Na4FeU3N8 (space group No. 12) was studied in DFT (r2SCAN), where its magnetic moment equals 0.00 μB per atom.

Within DFT (r2SCAN), TiCr3Al2C2 (space group No. 156) is found to have a mean atoms-in-molecules (AIM) basin volume for Ti of 9.8 Å3, a mean atoms-in-molecules (AIM) basin volume for Cr of 11.3 Å3, a mean atoms-in-molecules (AIM) basin volume for Al of 15.5 Å3 and a mean atoms-in-molecules (AIM) basin volume for C of 10.2 Å3.

Within r2SCAN+U, NiSc2TiO6 (space group No. 146) is found to have a mean atoms-in-molecules (AIM) basin volume for Ni of 9.1 Å3, a mean atoms-in-molecules (AIM) basin volume for Sc of 8.5 Å3, a mean atoms-in-molecules (AIM) basin volume for Ti of 6.9 Å3 and a mean atoms-in-molecules (AIM) basin volume for O of 12.6 Å3.

Tl3Mg2UTe6 (space group No. 12) was studied in r2SCAN+rVV10, where its bulk modulus B equals 36 GPa.